Simulation summary

harmonic transition-state theory on optB88-vdW//rev-vdW-DF2 predicts that the elementary step CH3N(C)CHCH(O)N(CH2)CH3* + * → CH3N(C)CHCH(O)N(CH)CH3* + H* on Co(0001) (remark: the same calculation in rev-vdW-DF2 missed its lab check on barriers) has a log10(k_1/s⁻¹), forward step, T = 200 °C of 6.7, a log10(k_1/s⁻¹), forward step, T = 300 °C of 7.9, a log10(k_1/s⁻¹), forward step, T = 400 °C of 8.8 and a log10(k_rev/s⁻¹) at 300 °C, per site at unit coverages of 6.1.
ωB97M-V/C-PCM//B3LYP-D4 gives Si(GeH3)2(OH)-GeH3 Si-Ge bond oxidation by peracetic acid (PAA) with HF in water, cluster model of SiGe (1 mol dm⁻³ preassociated etchant, 3 further water molecules treated explicitly, oxidation in more than one elementary step) (remark: this method missed its lab check; ωB97M-V's barriers for Ge and SiGe are far above those from measured etch rates) a largest free energy barrier at 25 °C measured from the reactants or any preceding minimum of 87.9 kJ/mol and a common logarithm of the transition-state theory (TST) rate per bond per second with 1 molar pre-associated etchant at 25 °C of -2.6.